Simulation summary

Crystal & Case & Theory & Remark & Result \\
\hline
hydroxyl-covered monoclinic HfO$_{2}$(-111) with OH densities of 2.3 nm⁻² (terminal) and 2.3 nm⁻² (bridging) & surface O atom (bonded to Hf, and to Si of the adsorbate; accepting an H bond from O; level with the adsorbate-free surface's top heavy atom) beside the adsorbed product of the step O-H* + Si(nPr)(OMe)3 → O-Si(nPr)(OMe)2* + MeOH, coverage 0.76 per nm² & r²SCAN ΔSCF on r²SCAN+rVV10 geometries & its lab check passed, but had no case like this; the product may have lower forms & O 1s binding energy (referenced to the vacuum level of the adsorbate-free surface, calibrated to one measured line) 535.09 eV; O 1s binding energy shift relative to the substrate peak -0.11 eV; O 1s core-level shift excluding final-state screening, relative to the same line of the substrate -0.68 eV; O 1s XPS shift due to final-state effects, measured from the substrate's own peak 0.57 eV \\
α-cristobalite SiO$_{2}$(101) at a surface chlorine coverage of 4.9 nm⁻² & surface O atom (bonded to 2 Si; 2.3 Å below the surface's top heavy atom; one of 8 alike) & HSE06 ΔSCF on r²SCAN+rVV10 geometries & its lab check passed, but had no case like this & binding energy E$_{b}$ of the oxygen 1s level with respect to the vacuum level on a scale anchored to one measured peak 538.45 eV; O 1s binding energy shift relative to the substrate peak 0.03 eV \\